First-principles data

low-density amorphous InGaZnO<sub>4</sub> (5.24 g/cm³), O atom (bonded to 2 In and 1 Ga; 3.88 Å from the defect) at interstitial H (charge -1; as H on metal; nearest metals In at 1.8 Å, In at 1.9 Å, Zn at 2.8 Å, Zn at 3.0 Å and Zn at 3.3 Å); r²SCAN (remark: such values missed their lab check; a learned potential made the glass; usually not the lowest form at this charge; includes a lasting rearrangement of the glass); ¹⁷O C_Q 4.62 MHz; EFG asymmetry parameter η 0.42
In<sub>2</sub>O<sub>3</sub> with an amorphous structure, O atom (bonded to 3 In at 2.05 to 2.14 Å), defect-free, quenched sample 3; HSE06 on r2SCAN geometries (remark: such values missed their lab check; a learned potential made the glass); ¹⁷O C_Q 3.60 MHz
a-InGaZnO (In:Ga:Zn = 2:1:1), O atom (bonded to 3 In and 1 Zn; 3.13 Å from the defect) at an O vacancy (charge 0; the missing O was bonded to 2 In and 2 Zn; nearest metals Zn at 1.6 Å, In at 1.9 Å, In at 2.2 Å, Zn at 2.4 Å and In at 3.5 Å); r²SCAN (remark: such values missed their lab check; a learned potential made the glass); ¹⁷O C_Q 1.53 MHz; EFG asymmetry parameter η 0.13
a-InGaO (In:Ga = 3:1), O atom (bonded to 4 In; 2.86 Å from the defect) at an O vacancy holding one H (charge -1; as H on metal; the missing O was bonded to 2 In and 2 Ga; nearest metals Ga at 2.0 Å, In at 2.2 Å, In at 2.4 Å, Ga at 2.5 Å and Ga at 3.3 Å); LAK on r2SCAN geometries (remark: such values missed their lab check; a learned potential made the glass; it may ionize in a larger cell; metals trap two of the electrons, and in HSE06 such forms are almost never as stable as charge +1; includes a lasting rearrangement of the glass; the sign means little, as η is near 1); ¹⁷O C_Q 0.86 MHz
a-InGaZnO (In:Ga:Zn = 2:3:1), O atom (bonded to 1 In and 2 Ga; 2.57 Å from the defect) at interstitial H (charge -1; as a hydroxyl; nearest metals Ga at 2.5 Å, Ga at 2.7 Å, In at 2.8 Å, In at 3.0 Å and Ga at 3.2 Å); LAK on r2SCAN geometries (remark: such values missed their lab check; a learned potential made the glass; it may ionize in a larger cell; metals trap two of the electrons, and in HSE06 such forms are almost never as stable as charge +1; the sign means little, as η is near 1); ¹⁷O C_Q 4.85 MHz
a-InZnO (In:Zn = 1:1), O atom (bonded to 3 In and 1 Zn; 3.17 Å from the defect) at interstitial H (charge +1; as a hydroxyl; nearest metals Zn at 2.4 Å, In at 2.5 Å, Zn at 2.6 Å, In at 2.6 Å and In at 2.7 Å); r²SCAN (remark: such values missed their lab check; a learned potential made the glass); ¹⁷O C_Q -2.25 MHz; EFG asymmetry parameter η 0.73
amorphous In-Zn oxide (In:Zn = 5:1), O atom (bonded to 4 In; 3.99 Å from the defect) at an O vacancy (charge 0; the missing O was bonded to 4 In; nearest metals In at 2.0 Å, In at 2.1 Å, In at 2.3 Å, In at 2.4 Å and In at 3.5 Å); r²SCAN (remark: such values missed their lab check; a learned potential made the glass; it may ionize in a larger cell); ¹⁷O C_Q -0.98 MHz; EFG asymmetry parameter η 0.76
a-InGaZnO (In:Ga:Zn = 1:1:2), O atom (bonded to 1 In, 1 Ga and 2 Zn; 2.65 Å from the defect) at an O vacancy holding one H (charge -1; as H on metal; the missing O was bonded to 1 In, 1 Ga and 2 Zn; nearest metals In at 1.7 Å, In at 2.1 Å, Zn at 2.2 Å, Ga at 2.7 Å and Zn at 3.2 Å); r²SCAN (remark: such values missed their lab check; a learned potential made the glass; metals trap two of the electrons, and in HSE06 such forms are almost never as stable as charge +1; includes a lasting rearrangement of the glass); ¹⁷O C_Q 3.23 MHz; EFG asymmetry parameter η 0.43